compound	method	remark	smallest bond length between Br of the adsorbate and Si of the surface [Å]	smallest bond length between Br of the adsorbate and Mo of the surface [Å]
atomic Br adsorbed on Si-terminated hexagonal MoSi2(10-11)	rev-vdW-DF2	the surface itself rearranges	2.40	2.73